Simulation summary

Within DFT (PBEsol), Li4AsP3Se8 (Cm) is found to have an excess enthalpy over a mechanical mixture of C2/m LiAsSe2 and C2/m LiPSe2 of 0.963 meV/atom.